Simulation summary

formula & space group & system & theory & remark & P_min (q = +1, EF at VBM), lowest principal value of the elastic dipole tensor Pij (P > 0 for expansion) [eV] & middle principal elastic dipole moment at charge +1, Fermi level at VBM (sign convention: positive expands the crystal) [eV] & P1 in the +1 charge state for EF = Ev (elastic dipole principal values ordered P1 ≥ P2 ≥ P3, positive for dilatation of the crystal) [eV] \\
\hline
InGaZnO4 & P2/m & W on Ga's site, with its cations ordered, in its lowest form at each charge & DD-r²SCAN & the supercell may bias an open shell's anisotropy; not checked against measurements & 6.4 & 6.9 & 13.8 \\